{"formula": "amorphous InGaZnO_x (In/Ga/Zn molar ratio 2/2/1)", "case": "O atom (of a hydroxyl; neighbours Ga at 1.92 Å (which has 5 O), Zn at 2.00 Å (4 O); H at 0.995 Å; 1.0 Å from the defect) at interstitial H (charge +1; as a hydroxyl; nearest metals Ga at 2.3 Å, Zn at 2.5 Å, Zn at 2.9 Å, In at 3.0 Å and In at 3.1 Å)", "xc": "r2SCAN ΔSCF", "remark": "a learned potential made the glass; without the cell's charged background, about 0.2 eV higher per unit of positive charge", "core-level O 1s binding-energy shift (relative to its element's mean in the defect-free film) [eV]": 1.47}
{"formula": "SiO2 on Si(001) under 1.5% biaxial tension", "case": "O atom (bonded to 3 Si at 1.75 to 1.92 Å; 2.6 Å from the defect's centre; 1.6 Å into the Si from the interface) at interstitial H (charge +1; 0.4 Å into the amorphous SiO2 from the interface) in a stack", "xc": "r2SCAN ΔSCF on HSE06 geometries", "remark": "atoms' shifts narrowly missed their lab check; one small model of the interface; includes a wider rearrangement of the stack", "core-level O 1s binding-energy shift (relative to the same atom without the defect) [eV]": 2.01}
{"formula": "amorphous InGaZnO_x (In/Ga/Zn molar ratio 1/4/1)", "case": "O atom (neighbours Ga at 1.83 Å (which has 4 O), Ga at 1.92 Å (4 O), Ga at 2.15 Å (5 O)), pristine structure from quench run 2", "xc": "LAK ΔSCF on r2SCAN geometries", "remark": "not checked against measurements; a learned potential made the glass", "core-level O 1s binding-energy shift (relative to its element's mean in the defect-free film) [eV]": 0.13}
{"formula": "amorphous Al₂O₃/amorphous InGaZn₄O₇ heterostructure", "case": "O atom (bonded to 1 H at 0.97 Å and 3 Al at 1.98 to 2.10 Å; bonded to the added H; 1.7 Å into the amorphous Al2O3 from the interface) at an O vacancy with added 2 H (charge +4; 0.1 Å into the amorphous InGaZn4O7 from the interface) in a stack", "xc": "HSE06 ΔSCF", "remark": "atoms' shifts narrowly missed their lab check; one small model of the interface; includes a wider rearrangement of the stack; the passivant doesn't stay bonded at the defect; includes this model's interface dipole", "core-level O 1s binding-energy shift (relative to the mean line inside the amorphous InGaZn4O7 without the defect) [eV]": 3.39}